HfTi₂SbN₂ (space group P6₃/mmc) by r2SCAN → bulk modulus K 191 GPa